Compound  Space group  Case  Method  Result
ordered InP0.5As0.5  R3m  +1.2% biaxial strain in the (0001) plane  PBE+D3(BJ)  energy relative to the unstrained structure 2.906 meV/atom; avg. in-plane stress (+ = tension) 1.385 GPa
ordered In0.5Ga0.5Se  I222  -  MACE-MPA-0 (machine-learned potential)  mean atomic volume 26.7 A^3/atom